First-principles data

## H interstitial in amorphous InGaZnO4 (cooling rate 3 K/ps), average over 4 sites with 2 In and 1 Zn in the first cation shell of the hydroxyl O
HSE06 results
remark: a learned potential made the glass; not checked against measurements
lowest single-hop barrier (charge +1, the proton moves to another O): 0.58 eV